Calculated properties

[rev-vdW-DF2] Al(CH3)2Cl* on Al/Ni-terminated NiAl(110) bearing 1.2 pre-adsorbed N,N′-diisopropylacetamidinate (iPr-amd) ligands per nm², 1.64 nm² cell, iPr-amd: N,N'-diisopropylacetamidinate: nearest surface Ni distance from adsorbate Al = 2.52 Å, minimum Al-Al bond length between adsorbate and surface = 3.08 Å, nearest surface Al distance from adsorbate Cl = 2.46 Å, longest intra-adsorbate Al-C bond length = 2.00 Å, length of the Al–Cl bond in the adsorbed state = 2.38 Å